When thin melt-quenched TiN liner on bcc Mo(211) (overlayer of 44 atoms/nm², configurational average (n = 2), 146 Å² surface supercell) is calculated with PBEsol + Boltzmann transport (remark: the same calculation in r2SCAN missed its lab check; a learned potential made the layer; so thin a layer can crystallize, which makes the result depend on the cell), the non-specularity 1 − p of electron scattering (0 if specular) is 0.765, the one surface's contribution to (ρ − ρ$_{0}$)d in a thick film, averaged over all current directions is 8.52 μΩ cm nm, the (ρ$_{film}$ − ρ$_{0}$)·t/2 for a thick film with two identical surfaces, j ∥ [1$\bar{1}$$\bar{1}$] is 7.68 μΩ cm nm and the (ρ$_{film}$ − ρ$_{0}$)·t/2 for a thick film with two identical surfaces, j ∥ [01$\bar{1}$] is 9.36 μΩ cm nm.
When a surface Al atom (bonded to 6 Ni and 4 Al, and to O of the adsorbate; 0.1 Å above the adsorbate-free surface's top heavy atom; one of 2 alike) beside intact adsorbed CF3COOH on bare NiAl(110) (coverage 1.08 per nm²) is calculated with PBEsol ΔSCF on r²SCAN+rVV10 geometries (remark: its lab check passed, but had no case like this), the Al 2p3/2 relative binding energy (substrate line set to zero) is 0.24 eV.
We ran rev-vdW-DF2 on the reaction Rh(MeCp)* → Rh* + (MeCp)* on Rh(111) (remark: DFT didn't follow the whole path) and found that its Rh-C bond length in the transition state (breaking bond) is 2.07 Å, its absolute value of the transition-state imaginary frequency, frozen slab is 32 cm⁻¹, its q$_{ads}$(TS), net Bader charge is -0.07 e and its ΔZPE‡ (forward) is -0.10 eV.
We ran rev-vdW-DF2 on the reaction MoCp2Cl2* + Zn* → MoCp2Cl* + ZnCl* on Mo(110) (remark: this method missed its lab check; the path may rise further; the barrier may be far too high, as the path may not begin at the reactant's lowest pose; only an estimate, as no saddle converged) and found that its E$_{a}$ relative to separately adsorbed reactants is 2.52 eV.